Calculations on diffusion of the pair of substitutional Pt and a vacancy on Ni sites along the Σ5 (310)[001] symmetric tilt grain boundary in CsCl-type NiAl with PBEsol (remark: not checked against measurements) yield a segregation energy from the same defect in bulk NiAl (negative if bound) of -0.53 eV.